DFT results

Crystal; Symmetry; Method; Remark; DOS near E_F (about ±0.4 eV) [states/eV per atom]
VMoTaO6; P42nm; WC; "not the ground state; doubtful"; 0.401